First-principles data

With DFT (r2SCAN), we obtain for WAlO₄ [Cmmm] (uniaxial strain ε = +0.75% along [010]) a density of electronic states g(E) within roughly 0.2 eV on either side of the Fermi level of 0.162 states/eV per atom, an E(ε) − E(0) of 0.664 meV atom⁻¹ and a σ_uniaxial (tensile > 0) of 2.822 GPa.
Calculations on In₅AsSb₄ [R3̄m] with PET-MAD-S 1.6 (machine-learned potential) yield a B0 of 53 GPa.
With PET-OMAD-S (machine-learned potential), we obtain for Sn₄Si₇C [Pm] a B0 of 72 GPa.
Calculations on CoNi₅Ir [I4mm] with PBEsol+DMFT yield a maximum PM-phase persistent d-shell moment of 1.277 μB, a largest instantaneous d-shell moment m_inst of 1.755 μB and a quasiparticle mass enhancement of 2.467.
Calculations on Cs₂TiClBr₅ [I4mm] with DFT-PBEsol yield an elastic modulus C33 of 18.07 GPa, an elastic modulus C44 of 7.95 GPa, a Poisson's ratio (Hill) of 0.272, an aggregate compressional wave velocity VP of 2.181 km s⁻¹, a vt (polycrystal) of 1.220 km s⁻¹ and a θD^el of 126.5 K.
With DFT-PBEsol, we obtain for LaMnSbO₆ [P312] a net magnetic moment μ of 0.33 Bohr magnetons per atom.
With rev-vdW-DF2, we obtain for AsFCl2 [Cm] (at 1 GPa) a distance from chlorine to the furthest atom in its first coordination sphere of 2.246 Å and a volume change of -8.724 %.
With hybrid DFT (HSE06), we obtain for RuCoCu₂Al₆ [P3m1] a volume of 14.5 Å³ per atom.
With DFT-PBEsol, we obtain for wurtzite HgS [P63mc] a theoretical density of 7.537 g/cm³, a mean nearest-neighbour distance of 2.550 Å, a lattice constant a of 4.172 Å, a lattice constant c of 6.800 Å and a ⟨dNN⟩ (Hg site, 4-fold coordination) of 2.553 Å. Measurements on HgS (cinnabar, P3121) find a density of 8.09 g/cm³.
Calculations on V [Im-3m] with DFT-PBEsol yield a B0 of 198 GPa. In experiments on V (Im-3m), the bulk modulus is 156 GPa (bcc).
Calculations on AuC₆F₅ [Cmcm] with optPBE-vdW yield an effective mass of electrons of 0.96 m_0.
Calculations on Ru₂CuNiAl₄ [P4mm] with r²SCAN+rVV10 yield a heat of formation of -0.61 eV atom⁻¹.
Calculations on Cd3Hg2S4Te [Imm2] with TPSS (remark: doubtful: it includes the strain energy of another functional's geometry) yield a heat of formation of -0.37 eV atom⁻¹.
With rMS-RPBEl, we obtain for Y₃Ta₂N₅O₂ [I4/mmm] (at a pressure of 10 GPa) a volume of 12.9 Å³ per atom.
Calculations on Ta₂GaGe [P6₃/mmc] with rSCAN yield a density of electronic states g(E) within roughly 0.2 eV on either side of the Fermi level of 0.547 states/eV per atom.
Calculations on Ta₆S [P1̄] with DFT (LDA) (remark: doubtful: it includes the strain energy of another functional's geometry) yield a heat of formation of -0.33 eV atom⁻¹.